crystal & symmetry & functional & remark & top optical phonon [cm⁻¹] \\
\hline
TiTe & I41md & DFT (r2SCAN) & without LO-TO splitting & 246 \\